DFT results

[r²SCAN+rVV10] CeS2Cl5 (P1): site moments (Ce) = 0.99 μB